transition-state theory on rev-vdW-DF2//r2SCAN+rVV10 (no better than guessing on published processes) predicts that the initial uptake of tricarbonyl(trimethylenemethane)ruthenium after the inhibitor trichloro(propyl)silane (100 Pa; a layer with a one-molecule gap in each cell wherever it stays) on uncovered TiN(100) vs. amorphous Si₃N₄ functionalized with NH₂ at 4.3/nm² and NH at 4.3/nm² (at 10 Pa precursor) (remark: this method missed its lab check on sticking probabilities; first steps on ideal surfaces, not a film's selectivity; one patch of a glass that a learned potential made; the limits are for a further step that takes 1 s or no time; the slab has a lower form; this approach missed its lab check on selectivity; uptake on Si3N4 is rough; uptake on TiN(100) is rough) has a lower limit of log10 of the uptake rate on TiN(100) over that on Si₃N₄ at 150 °C of 10.0, a lower limit of log10 of the uptake rate on TiN(100) over that on Si₃N₄ at 250 °C of 5.6, a lower limit of log10 of the uptake rate on TiN(100) over that on Si₃N₄ at 350 °C of 2.6, an upper bound on log10(r_TiN(100)/r_Si₃N₄) at 150 °C of 18.4, an upper bound on log10(r_TiN(100)/r_Si₃N₄) at 250 °C of 14.4 and an upper bound on log10(r_TiN(100)/r_Si₃N₄) at 350 °C of 11.8.